MACE-MPA-0 (machine-learned potential) predicts that a (110)-oriented tetragonal Ti2HfCN2 surface in I4/mmm (8.8 Å thick film) has a surface energy of 1.54 J/m2. r2SCAN+SOC gives the (110) surface of Heusler TiRu2Al in Fm-3m (4.3 Å film) (remark: doubtful: it includes the strain energy of another functional's geometry) a surface energy of 2.56 J/m2. PET-OMat-S (machine-learned potential) predicts that a (010)-oriented orthorhombic platinum digermanide surface in Pnnm (6.3 Å thick film) has a surface energy of 0.88 J/m2. GGA-PBE predicts that a (100)-oriented monoclinic TiNbGe2Si2 surface in C2 (4.3 Å thick film) has a surface energy of 1.33 J/m2.